HSE06-D3(BJ)//r²SCAN+rVV10 run on Si0.5Ge0.5(100)-(2×1) surface, each dimer atom capped by one H, etch step (*Ge)(*GeH)(*Si)SiH + Cl2(g) → (*Ge)(*Si)SiHCl + *GeHCl (Cl2 breaking the Si-Ge dimer bond), site with one Si atom initially bonded to one H (1.49 Å), one Si (2.36 Å) and two Ge (2.40, 2.45 Å), 1.22 nm² surface cell (remark: not checked against measurements; one random arrangement of the alloy) finished: energy of adsorption before the reaction step (negative if bound) = -0.24 eV, reaction energy relative to the separated reactants = -3.27 eV
RPBE//r²SCAN+rVV10 run on m-HfO2(-111), clean surface, etch step *Hf + *OH + HCl(g) → *Hf-Cl + H2O(g) (HCl turning OH into H2O; once the site has reacted with 1 HCl), simulation cell with a 1.31 nm² cross-section parallel to the surface (remark: not checked against measurements) finished: energy of adsorption before the reaction step (negative if bound) = 0.02 eV, reaction energy before product desorption, relative to the separated reactants = -0.18 eV
r²SCAN+rVV10 run on H-covered 4H-SiC(0001) with bilayer steps, apart from the reacting sites, reaction PH3(g) → PH2* + H* (dissociative adsorption; PH2 goes to the Si atom and H to the C atom) at an atom of a step's edge and the lower terrace's nearest (bare C and bare Si), cell cross-section 2.62 nm² parallel to the surface (remark: not checked against measurements) finished: energy of adsorption before reaction, with negative values for bound states = -1.44 eV, reaction energy from separated reactants to product = -3.53 eV
HSE06-D3(BJ)//r²SCAN+rVV10 with a CCSD(T) cluster correction run on α-cristobalite SiO2(101) with 4.9 F per nm², etch step (*O)SiF3 + CHF3(g) → *OCHF2 + SiF4(g) (CHF3 breaking the last Si-O back bond; once the site has reacted with 2 HF), 1.63 nm² cell (remark: not checked against measurements) finished: energy change on adsorption of the intact reactant (negative if bound) = -0.16 eV, ΔE_rxn with reactants and products at infinite separation = 0.00 eV, energy of the adsorbed products relative to the separated reactants = -0.22 eV, desorption energy E_des of the volatile product = 0.23 eV
HSE06-D3(BJ)//r²SCAN+rVV10 run on clean Si(001)-(2×1) under −1.5% biaxial strain, reaction BH3(g) → BH2* + H* (dissociative adsorption) at the two atoms of one dimer (bare Si and bare Si), cell cross-section 2.29 nm² parallel to the surface (remark: not checked against measurements) finished: energy of adsorption before reaction, with negative values for bound states = -2.10 eV, reaction energy from separated reactants to product = -2.05 eV
HSE06-D3(BJ)//r²SCAN+rVV10 with a CCSD(T) cluster correction run on amorphous Si3N4 with 4.3 NH2 and 4.3 NH per nm², etch step (*N)3Si(NH2) + HF(g) → (*N)2SiF(NH2) + *NH (HF breaking the Si-N back bond), at the Si that starts bonded to N at 1.72, N at 1.75, N at 1.77 and N at 1.77 Å, whose 1.77 Å bond breaks, 1.16 nm² cell (remark: not checked against measurements; one patch of a glass that a learned potential made; one site of one small amorphous model; the surface is metastable, as it has a lower form) finished: energy change on adsorption of the intact reactant (negative if bound) = -0.83 eV
rev-vdW-DF2//r²SCAN+rVV10 run on bare Ge(100), with buckled dimers (p(2×2)), etch step CHF3(g) → CHF2 (on 1 Ge) + F (on 1 Ge) (CHF3 breaking its C-F bond), 1.28 nm² cell (remark: not checked against measurements) finished: energy of adsorption before the reaction step (negative if bound) = -0.18 eV, reaction energy relative to the separated reactants = -1.07 eV
r²SCAN+rVV10 run on hydroxylated α-Al2O3(0001), with 15.3 bridging OH per nm², reaction O-AlMe2* + H2O → O-AlMe(OH)* + CH4 (co-reactant's ligand exchange; following O-H* + AlMe3 → O-AlMe2* + CH4; the grafted Al is bonded to one O and one OH of the surface), 1.37 nm² cell (remark: not checked against measurements) finished: energy of adsorption before reaction, with negative values for bound states = -0.71 eV, energy of the separated products relative to the separated reactants = -1.63 eV, reaction energy at the most stable site found, from separated reactants to separated products = -1.84 eV, reaction energy ΔE, separated reactants → adsorbed products (before desorption) = -1.79 eV, desorption energy of the gas-phase product = 0.15 eV
r²SCAN+rVV10 run on amorphous form of HfF4, ligand transfer F* + AlCl(CH3)2 → Cl* + AlF(CH3)2, which hands Cl to a top Hf atom (originally bonded to 6 F), simulation cell with a 1.39 nm² cross-section parallel to the surface (remark: not checked against measurements; a ligand has nearly transferred in the adsorbed state; one site of one small amorphous model) finished: energy of adsorption before the reaction step (negative if bound) = -1.83 eV